crystal & space group & system & theory & remark & result \\
\hline
AsGa$_5$N$_4$ & I-4m2 & in the Al$_5$N$_4$As lattice & PET-OMAD-S (machine-learned potential) & - & wavenumber of the lowest-lying optical phonon at the Brillouin zone centre (negative if imaginary) 68.47 cm-1 \\
C$_4$SiTa$_2$W & P3m1 & - & DFT-HSE06 & without LO-TO splitting & highest Γ-point phonon frequency 751 cm-1 \\
CoIrMnSi & F-43m & external pressure of 12 GPa & WC & - & net magnetic moment μ 1.25 μB/atom \\
Hg$_4$MgS$_5$ & I-4m2 & - & BLYP+D3(BJ) & - & cell volume per atom 24.9 Å³ per atom \\
As$_3$GaNi$_4$ & P-6m2 & - & PET-OMat-S (machine-learned potential) & without LO-TO splitting & highest Γ-point phonon frequency 293 cm-1 \\
Ac$_4$SSe$_3$Te$_2$ & Cm & [010] axis strained uniaxially by +0.5% & DFT-PBEsol & without LO-TO splitting & highest Γ-point phonon frequency 227 cm-1 \\
Ag$_2$S$_4$W & I-42m & [100] axis strained uniaxially by +1% & r²SCAN+rVV10 & - & wavenumber of the lowest-lying optical phonon at the Brillouin zone centre (negative if imaginary) 47.44 cm-1 \\
As$_2$Os$_3$ & P-3m1 & - & DFT-r2SCAN & - & ΔH$_f$ 0.45 eV/atom \\
NiRu$_2$ & C2/c & - & DFT-PBEsol & - & average DOS within approximately ±0.2 eV of the Fermi level 1.036 states/eV per atom; arithmetic mean of the Voigt and Reuss shear moduli 139.1 GPa; E$_{Hill}$ 363.1 GPa; ρ × λ (directional average) 9.573 10⁻¹⁶ Ω m²; polycrystalline Poisson's ratio ν (Hill average) 0.306; aggregate compressional wave velocity V$_P$ 6.530 km s⁻¹ \\
Zn2CuAl & Cmmm & - & DFT-PBEsol & - & wavenumber of the lowest-lying optical phonon at the Brillouin zone centre (negative if imaginary) 99.54 cm-1; e-ph coupling constant 0.396; mean free path l$_e$ of conduction electrons at room temperature 13.45 nm \\
AuCuSc$_2$ & Fm-3m & - & SevenNet-l3i5 (machine-learned potential) & without LO-TO splitting & highest Γ-point phonon frequency 215 cm-1 \\
BaGa$_2$ & I4$_1$/amd & - & r²SCAN-L & - & average DOS within approximately ±0.2 eV of the Fermi level 1.022 states/eV per atom \\
Na2PbGeSe4 & Cm & +2.25% biaxial strain in the (010) plane & DFT-r2SCAN & - & wavenumber of the lowest-lying optical phonon at the Brillouin zone centre (negative if imaginary) 28.82 cm-1 \\
CoPt$_3$ & C2/m & - & MEAM (force field) & without LO-TO splitting & highest Γ-point phonon frequency 199 cm-1 \\
α-CTa$_2$ & P-3m1 & +1.6% biaxial (11-20) strain at constant perpendicular cell length & DFT-r2SCAN & - & average DOS within approximately ±0.2 eV of the Fermi level 0.238 states/eV per atom; average in-plane stress (tensile positive) 9.698 GPa \\
CaGaPt$_2$Ti & I-4m2 & - & PET-MAD-S 1.6 (machine-learned potential) & - & cell volume per atom 19.2 Å³ per atom \\
Ge$_5$Si$_3$ & Amm2 & - & DFT-r2SCAN & - & density ρ 4.280 g/cm3; average distance from each atom to its closest neighbor 2.398 Å; a-axis lattice constant 3.946 Å; lattice constant b 7.887 Å; c 11.15 Å; mean distance between the silicon site and the 4 closest atoms 2.396 Å \\
AlAs$_2$In$_3$Sb$_2$ & R3m & - & BEEF-vdW & - & cell volume per atom 31.9 Å³ per atom \\
AlCuGa$_2$La & Imm2 & - & DFT-r2SCAN & - & average DOS within approximately ±0.2 eV of the Fermi level 0.258 states/eV per atom; ħω_p (directional average) 4.464 eV; ρ × λ (directional average) 18.89 10⁻¹⁶ Ω m² \\
Hg$_2$NiRh & P4/mmm & - & vdW-DF3-opt2 & without LO-TO splitting & highest Γ-point phonon frequency 196 cm-1 \\
O$_4$Pb$_3$ & Pbam & +1.5% biaxial (100) strain at constant perpendicular cell length & PET-OMat-S (machine-learned potential) & - & strain energy per atom 3.075 meV atom⁻¹; average in-plane stress (tensile positive) 1.745 GPa \\
rhombohedral Sb & - & (10-10) plane strained biaxially by -1.5% & DFT-PBEsol & - & wavenumber of the lowest-lying optical phonon at the Brillouin zone centre (negative if imaginary) 75.82 cm-1 \\
PtAsTe & Pmn21 & - & r²SCAN+SOC & - & cell volume per atom 22.3 Å³ per atom \\
GaO$_2$Pd & P6$_3$/mmc & - & DFT-PBEsol & - & average DOS within approximately ±0.2 eV of the Fermi level 0.121 states/eV per atom; arithmetic mean of the Voigt and Reuss shear moduli 76.84 GPa; E$_{Hill}$ 202.8 GPa; single-crystal elastic constant C11 276.3 GPa; single-crystal elastic constant C12 110.6 GPa; single-crystal elastic constant C13 103.3 GPa \\
CuPbSb & P2$_1$3 & - & DFT-PBEsol & - & calculated bandgap energy 0.00 eV \\
AlCuIrTi & F-43m & - & DFT-PBEsol & - & ΔH$_f$ -0.65 eV/atom \\
CsRb3K2As2 & P3m1 & - & HISS & - & calculated lowest direct bandgap 0.852 eV \\
Pb2In2O5 & P4/mmm & - & SCAN+rVV10 & - & ΔH$_f$ -1.33 eV/atom \\
F$_4$Fr$_2$H$_2$KSb & I4/mmm & - & DFT-HSE06 & - & cell volume per atom 22.4 Å³ per atom \\
GaN$_2$SnTi$_4$ & P-6m2 & - & MACE-MPA-0 (machine-learned potential) & - & arithmetic mean of the Voigt and Reuss shear moduli 94.83 GPa; E$_{Hill}$ 233.2 GPa; single-crystal elastic constant C11 267.9 GPa; single-crystal elastic constant C12 76.68 GPa; single-crystal elastic constant C13 85.61 GPa; single-crystal elastic constant C33 260.2 GPa \\
BaCoSiO6 & P312 & on the lattice of BaIrSiO6 & LDA+U & - & net magnetic moment μ 0.33 μB/atom \\
AlMoW$_4$ & P4/mmm & - & HISS & without LO-TO splitting & highest Γ-point phonon frequency 366 cm-1 \\